Task: estimate the HISS result for W on Hf's site in monoclinic HfO2 (space group P21/c) (net spin 1 μB at charge +1 and 2 μB at charge 0) (remark: the host also self-traps holes; such values missed their lab check).
Answer: vertical photoluminescence energy for hole capture at charge 0 2.85 eV and vertical excitation energy from the VBM to the defect level, initial charge state +1 4.97 eV